Simulation summary

CaNiPdGeSi (Pma2), 2 + 2 superlattice by MS-PBEl (remark: doubtful: it includes the strain energy of another functional's geometry) → formation energy from the elements -0.6 eV/atom
YSc2Pd3 (P4/mmm) by PBEsol+SOC → density of electronic states g(E) within roughly 0.4 eV on either side of the Fermi level 0.694 states/eV per atom